Calculated properties

compound & system & functional & remark & result \\
\hline
a bilayer of H-WSTe (S-W-Te from the bottom) on WSe2 with its upper layer shifted 5/6 of the cell's long diagonal from AbA AcA stacking & sites lettered from the bottom, anions in capitals, strained to a common lattice, AbA BaB is at 1/3 & r²SCAN+rVV10 & not checked against measurements & energy difference ΔE with respect to the AbA BaB stacking order 49.35 meV per unit cell; interlayer distance between facing atomic planes 3.518 angstrom; electrostatic potential offset between vacuum plateaus (top minus bottom) 1409.7 mV \\
a bilayer of H-WSTe (Te-W-S from the bottom) on MoSe2 with its upper layer shifted 5/12 of the cell's long diagonal from AbA AcA stacking & sites lettered from the bottom, anions in capitals, strained to a common lattice, AbA BaB is at 1/3 & r²SCAN+rVV10 & not checked against measurements & energy difference ΔE with respect to the AbA BaB stacking order 12.79 meV per unit cell; interlayer distance between facing atomic planes 3.491 angstrom; electrostatic potential offset between vacuum plateaus (top minus bottom) -1325.5 mV \\
a bilayer of WSSe (S-W-Se from the bottom) on WSe2 in AbA CbC stacking & sites lettered from the bottom, anions in capitals, strained to a common lattice & rev-vdW-DF2 & not checked against measurements; sensitive to the choice of valence shells & energy difference ΔE with respect to the AbA BaB stacking order 19.83 meV per unit cell; interlayer distance between facing atomic planes 3.172 angstrom \\
a bilayer of H-MoSTe (S-Mo-Te from the bottom) on MoSe2 in AbA AcA stacking & sites lettered from the bottom, anions in capitals, strained to a common lattice & optB86b-vdW & not checked against measurements; sensitive to the choice of valence shells & energy difference ΔE with respect to the AbA BaB stacking order 73.70 meV per unit cell; interlayer distance between facing atomic planes 3.652 angstrom \\
a bilayer of WSSe (S-W-Se from the bottom) on MoSSe (S-Mo-Se from the bottom) in AbA CbC stacking & sites lettered from the bottom, anions in capitals, strained to a common lattice & HSE06-D3(BJ) on r²SCAN+rVV10 geometries & not checked against measurements; sensitive to the layer spacing, which this method didn't relax & energy difference ΔE with respect to the AbA BaB stacking order 26.59 meV per unit cell \\
bilayer of WSSe (Se-W-S from the bottom) on WSSe (S-W-Se from the bottom) with its upper layer shifted 5/6 of the cell's long diagonal from AbA AcA stacking & sites lettered from the bottom, anions in capitals, AbA BaB is at 1/3 & r²SCAN+rVV10 & not checked against measurements & energy difference ΔE with respect to the AbA BaB stacking order 48.71 meV per unit cell; interlayer distance between facing atomic planes 3.663 angstrom \\
bilayer of MoSSe (S-Mo-Se from the bottom) on MoSe2 in AbA AcA stacking & bottom-up stacking notation, uppercase anions, strained into a commensurate 1×1 cell & HSE06-D3(BJ) on r²SCAN+rVV10 geometries & not checked against measurements; sensitive to the layer spacing, which this method didn't relax & energy difference ΔE with respect to the AbA BaB stacking order 122.79 meV per unit cell \\
antiparallel bilayer of MoSe2 on WSe2 in AbA AcA stacking & bottom-up stacking notation, uppercase anions, strained into a commensurate 1×1 cell & optB86b-vdW & not checked against measurements; sensitive to the choice of valence shells & energy difference ΔE with respect to the AbA BaB stacking order 73.73 meV per unit cell; interlayer distance between facing atomic planes 3.765 angstrom \\
180°-twisted WS$_2$-on-MoS$_2$ bilayer with eclipsed cations and staggered anions (AbA CbC) & bottom-up stacking notation, uppercase anions, strained into a commensurate 1×1 cell & rev-vdW-DF2 & not checked against measurements; sensitive to the choice of valence shells & energy difference ΔE with respect to the AbA BaB stacking order 17.85 meV per unit cell; interlayer distance between facing atomic planes 3.113 angstrom \\
a bilayer of WSSe (Se-W-S from the bottom) on MoSe2 with its upper layer shifted 1/6 of the cell's long diagonal from AbA AcA stacking & sites lettered from the bottom, anions in capitals, strained to a common lattice, AbA BaB is at 1/3 & r²SCAN+rVV10 & not checked against measurements & energy difference ΔE with respect to the AbA BaB stacking order 44.98 meV per unit cell; interlayer distance between facing atomic planes 3.617 angstrom; electrostatic potential offset between vacuum plateaus (top minus bottom) -679.8 mV \\
antiparallel bilayer of WSe2 midway between AbA BaB and AbA CbC stacking & stacking sequence read from the bottom up, capital letters denote anions & rev-vdW-DF2 & not checked against measurements; sensitive to the choice of valence shells & energy difference ΔE with respect to the AbA BaB stacking order 26.59 meV per unit cell; interlayer distance between facing atomic planes 3.328 angstrom \\
antiparallel bilayer of H-MoTe2 midway between AbA BaB and AbA CbC stacking & stacking sequence read from the bottom up, capital letters denote anions & rev-vdW-DF2 in Quantum ESPRESSO on VASP's geometries & not checked against measurements; sensitive to the choice of valence shells & energy difference ΔE with respect to the AbA BaB stacking order 34.50 meV per unit cell \\
a bilayer of MoSSe (S-Mo-Se from the bottom) on MoSSe (Se-Mo-S from the bottom) in AbA AcA stacking & sites lettered from the bottom, anions in capitals & optB86b-vdW & not checked against measurements; sensitive to the choice of valence shells & energy difference ΔE with respect to the AbA BaB stacking order 69.44 meV per unit cell; interlayer distance between facing atomic planes 3.596 angstrom \\